| formula | case | theory | remark | base-10 logarithm of the equilibrium fractional coverage of the intact adsorbate at 250 °C, without reactions |
|---|---|---|---|---|
| amorphous Al2O3 surface with an OH density of 7.2 nm⁻² | GaCl3 adsorbed on a full inhibitor layer of aniline (bound by aniline + OH* → C6H6N* + H2O; 4.5 per nm²), less one molecule per cell,, lateral cell area 1.11 nm², under 10 Pa of gas | transition-state theory on rev-vdW-DF2//r2SCAN+rVV10 | not checked against measurements; it binds more strongly between the inhibitors; one patch of a glass that a learned potential made; rates may be too high at low temperature; the slab has a lower form; with estimated vibrations | -4.3 |
| amorphous SiO2 surface with an OH density of 4.1 nm⁻² | tricarbonyl(trimethylenemethane)ruthenium adsorbed on a full inhibitor layer of phenylphosphonic acid (bound by PhPO3H2 + OH* → PC6H6O3* + H2O; 3.4 per nm²), lateral cell area 1.45 nm², under 10 Pa of gas | transition-state theory on HSE06-D3(BJ)//r2SCAN+rVV10 | not checked against measurements; one patch of a glass that a learned potential made; the slab has a lower form; with estimated vibrations | -8.7 |